1. Mo (Im-3m), ordered alloy with Ta on 1 of 16 Mo sites, neutral Mo15Ta cell of symmetry Pm-3m, in tension along [100], other stresses relaxed: DFT-r2SCAN transverse strain perpendicular to the loading direction and to [010] at 13.4% tensile strain -3.5 %, transverse strain perpendicular to the loading direction and to [010] at 15% tensile strain -4.1 %, transverse strain perpendicular to the loading direction and to [010] at 17.5% tensile strain -5.0 %
2. GaSb (F-43m, No. 216), compressed along the [100] axis, cell otherwise free to relax: DFT-r2SCAN strain perpendicular to both the compression axis and [010] at 0.8% axial shortening 0.2 %, strain perpendicular to both the compression axis and [010] at 2% axial shortening 0.6 %, strain perpendicular to both the compression axis and [010] at 4% axial shortening 1.3 %, strain perpendicular to both the compression axis and [010] at 6% axial shortening 2.0 %, strain perpendicular to both the compression axis and [010] at 8% axial shortening 2.8 %, strain perpendicular to both the compression axis and [010] at 10% axial shortening 3.6 %
3. Al3Ni2 (P-3m1, No. 164), D513, tensile strain along [10-10], remaining stresses relaxed: DFT-r2SCAN transverse strain perpendicular to the loading direction and to [-12-10] at 1% tensile strain -0.1 %, transverse strain perpendicular to the loading direction and to [-12-10] at 2.5% tensile strain -0.3 %, transverse strain perpendicular to the loading direction and to [-12-10] at 5% tensile strain -0.6 %, transverse strain perpendicular to the loading direction and to [-12-10] at 7.5% tensile strain -0.8 %, transverse strain perpendicular to the loading direction and to [-12-10] at 10% tensile strain -0.9 %, transverse strain perpendicular to the loading direction and to [-12-10] at 12.5% tensile strain -1.0 %
4. TaKO3 (Pm-3m, No. 221), cubic perovskite, uniaxial tension along [111], lateral stresses relaxed: DFT-r2SCAN (remark: run without spin, though a magnetic state lies lower at the highest stress; past the first instability in r2SCAN) transverse strain along [1-10] at 15% tensile strain -3.6 %, transverse strain along [1-10] at 17.5% tensile strain -4.0 %, transverse strain along [1-10] at 20% tensile strain -4.5 %, transverse strain along [1-10] at 22.5% tensile strain -4.8 %, transverse strain along [1-10] at 25% tensile strain -5.2 %, transverse strain along [1-10] at 27.5% tensile strain -5.4 %
5. W (Im-3m, No. 229), ordered alloy with Ag on 1 of 16 W sites, neutral W15Ag supercell, space group Pm-3m, uniaxial tension along [100], transverse stresses relaxed: DFT-r2SCAN transverse strain perpendicular to the loading direction and to [010] at 15% tensile strain -4.9 %, transverse strain perpendicular to the loading direction and to [010] at 16.3% tensile strain -5.4 %, transverse strain perpendicular to the loading direction and to [010] at 17.5% tensile strain -5.8 %, transverse strain perpendicular to the loading direction and to [010] at 18.1% tensile strain -6.1 %, transverse strain perpendicular to the loading direction and to [010] at 18.8% tensile strain -6.5 %, transverse strain perpendicular to the loading direction and to [010] at 20% tensile strain -7.1 %
6. InP (F-43m), ordered alloy with S on 1 of 8 P sites, neutral In8P7S cell of symmetry F-43m, in tension along [111], other stresses relaxed: DFT-r2SCAN transverse strain along [1-10] at 1% tensile strain -0.3 %, transverse strain along [1-10] at 2.5% tensile strain -0.7 %, transverse strain along [1-10] at 5% tensile strain -1.3 %, transverse strain along [1-10] at 7.5% tensile strain -1.8 %, transverse strain along [1-10] at 10% tensile strain -2.3 %, transverse strain along [1-10] at 12.5% tensile strain -2.6 %
7. Ru (P63/mmc, No. 194), ordered alloy with Zr on 1 of 16 Ru sites, P-6m2 Ru15Zr cell, zero net charge, [0001] tensile loading, transverse and shear stresses relaxed: DFT-r2SCAN (remark: run without spin, though a magnetic state lies lower at the highest stress) transverse strain perpendicular to the loading direction and to [2-1-10] at 11.2% tensile strain -2.2 %, transverse strain perpendicular to the loading direction and to [2-1-10] at 12.5% tensile strain -2.4 %, transverse strain perpendicular to the loading direction and to [2-1-10] at 15% tensile strain -2.8 %
8. Al3Ti (I4/mmm, No. 139), D022 structure, [110] tensile loading, all other stress components relaxed to zero: DFT-r2SCAN (remark: run without spin, though a magnetic state lies lower at the highest stress) transverse strain along [001] at 15% tensile strain -3.8 %, transverse strain along [001] at 17.5% tensile strain -4.8 %, transverse strain along [001] at 20% tensile strain -6.0 %
9. W5Si3 (I4/mcm, No. 140), W5Si3-type, uniaxial tension along [001], other stress components relaxed: DFT-r2SCAN (remark: past the first instability in r2SCAN) transverse strain perpendicular to the loading direction and to [100] at 37.5% tensile strain -6.1 %, transverse strain perpendicular to the loading direction and to [100] at 40% tensile strain -6.3 %, transverse strain perpendicular to the loading direction and to [100] at 42.5% tensile strain -6.6 %, transverse strain perpendicular to the loading direction and to [100] at 45% tensile strain -6.9 %
10. Cu (Fm-3m, No. 225), ordered alloy with Rh on 1 of 16 Cu sites, charge-neutral Cu15Rh supercell (Im-3m) under uniaxial tensile stress along [110]: DFT-r2SCAN transverse strain along [001] at 10% tensile strain -10.2 %
11. NiAl (Pm-3m), in tension along [221], other stresses relaxed: DFT-r2SCAN transverse strain along [1-10] at 1% tensile strain 0.1 %, transverse strain along [1-10] at 2.5% tensile strain 0.1 %, transverse strain along [1-10] at 5% tensile strain 0.2 %, transverse strain along [1-10] at 7.5% tensile strain 0.2 %
12. NbN (Fm-3m, No. 225), constant hydrostatic P = 4 GPa, tension ∥ [100], other σ_ij relaxed, σ and ε referenced to the state under P alone: DFT-r2SCAN (remark: in r2SCAN the structure is unstable, or nearly so, even before it's strained) transverse strain along [010] at 1% tensile strain -0.2 %, transverse strain along [010] at 2.5% tensile strain -0.4 %, transverse strain along [010] at 5% tensile strain -0.8 %, transverse strain along [010] at 7.5% tensile strain -1.3 %, transverse strain along [010] at 10% tensile strain -1.7 %, transverse strain along [010] at 12.5% tensile strain -2.1 %
13. AlAs (F-43m, No. 216), compressed along the [100] axis, cell otherwise free to relax: DFT-r2SCAN transverse strain ε_[010] under an applied compressive strain of 0.8% 0.3 %, transverse strain ε_[010] under an applied compressive strain of 2% 0.7 %, transverse strain ε_[010] under an applied compressive strain of 4% 1.4 %, transverse strain ε_[010] under an applied compressive strain of 6% 2.1 %, transverse strain ε_[010] under an applied compressive strain of 8% 2.9 %, transverse strain ε_[010] under an applied compressive strain of 10% 3.7 %